{"formula": "amorphous multicomponent oxide with In, Ga and Zn cations in a mole ratio of 3:1:2", "case": "O atom (neighbours Zn at 1.98 Å (which has 4 O), Ga at 2.01 Å (5 O), In at 2.14 Å (5 O), In at 2.37 Å (4 O); 2.31 Å from the defect) at an O vacancy with one H 4.0 Å away (charge -1; as H on metal; the missing O was bonded to 2 In and 2 Zn; the metals nearest to the vacant site are In at 1.3 Å, In at 1.7 Å, In at 2.8 Å, Zn at 3.8 Å and Ga at 3.8 Å)", "xc": "LAK on r2SCAN geometries", "remark": "such values missed their lab check; a learned potential made the glass; metals trap two of the electrons, and in HSE06 such forms are almost never as stable as charge +1", "C_Q(¹⁷O) [MHz]": -2.07, "EFG asymmetry parameter η": 0.53}